{"formula": "Cu2ZnSiSe2Te2", "sg": "C2, monoclinic", "case": "B replacing Si (B(Si)), 1 in 4", "xc": "MS-B86bl", "remark": "doubtful: it includes the strain energy of another functional's geometry", "ΔE_sub [eV]": 0.97}
{"formula": "ordered HgS0.5Te0.5", "sg": "P-4m2, tetragonal", "case": "P replacing Te (P(Te)), 1 in 8", "xc": "r2SCAN", "ΔE_sub [eV]": 1.04}
{"formula": "Sr4IrO6", "sg": "R-3c", "case": "Ag substituting for Ir, 1 in 4", "xc": "PBEsol", "ΔE_sub [eV]": 2.52}
{"formula": "La3Pd4Ge4", "sg": "C2/m, monoclinic", "case": "As replacing Ge (As(Ge)) (5-fold site), 1 in 12", "xc": "PET-MAD-S 1.6 (machine-learned potential)", "ΔE_sub [eV]": -0.55}
{"formula": "Ti5Ge3", "sg": "P63/mcm", "case": "Au substituting for Ti (15-fold site), 1 in 20", "xc": "PBEsol", "ΔE_sub [eV]": 1.32}
{"formula": "ordered Sn0.1875Si0.3125Ge0.5", "sg": "R3m, rhombohedral", "case": "Sb replacing Ge (Sb(Ge)) (site 5 of 8), 1 in 24", "xc": "HSE06", "ΔE_sub [eV]": 0.88}
{"formula": "WMo5N6", "sg": "R32, rhombohedral", "case": "Zr replacing Mo (Zr(Mo)) (site 1 of 3), 1 in 20", "xc": "r²SCAN+SOC", "remark": "doubtful: it includes the strain energy of another functional's geometry", "ΔE_sub [eV]": -3.15}
{"formula": "In5Ga2AlN8", "sg": "P3m1, trigonal", "case": "O replacing N (O(N)) (site 2 of 8), 1 in 24", "xc": "SevenNet-l3i5 (machine-learned potential)", "ΔE_sub [eV]": -2.44}
{"formula": "YGe2NbO8", "sg": "I-4m2, tetragonal", "case": "Bi replacing Ge (Bi(Ge)) (site 1 of 2), 1 in 6", "xc": "WC", "remark": "doubtful: it includes the strain energy of another functional's geometry", "ΔE_sub [eV]": 4.30}
{"formula": "Zr3Ti2Sb3", "sg": "P63/mcm, hexagonal", "case": "Nb replacing Ti (Nb(Ti)), 1 in 8", "xc": "PBEsol", "ΔE_sub [eV]": 0.52}
{"formula": "chalcopyrite AgAlS2", "case": "W replacing Al (W(Al)), 1 in 10", "xc": "MACE-MPA-0+D3(BJ) (machine-learned potential)", "ΔE_sub [eV]": 3.93}
{"formula": "Y2IrNi3Ga4", "sg": "C222, orthorhombic", "case": "Pt replacing Ni (Pt(Ni)) (4-fold site), 1 in 9", "xc": "HSE06", "ΔE_sub [eV]": -1.27}
{"formula": "InAlO3", "sg": "R3, rhombohedral", "case": "Zn replacing Al (Zn(Al)) (site 2 of 2), 1 in 8", "xc": "HSE06", "remark": "doubtful: it includes the strain energy of another functional's geometry", "ΔE_sub [eV]": 6.57}
{"formula": "L12 MnNi3", "sg": "Pm-3m", "case": "Li substituting for Mn, 1 in 8", "xc": "r2SCAN", "ΔE_sub [eV]": 1.25}
{"formula": "CaCuO2", "sg": "P4/mmm, tetragonal", "case": "Nb replacing Cu (Nb(Cu)), 1 in 8", "xc": "r2SCAN", "remark": "doubtful", "ΔE_sub [eV]": -3.19}
{"formula": "In5GaP6", "sg": "P1, triclinic", "case": "Si replacing P (Si(P)) (site 2 of 3), 1 in 18", "xc": "vdW-DF2", "remark": "doubtful: it includes the strain energy of another functional's geometry", "ΔE_sub [eV]": 1.53}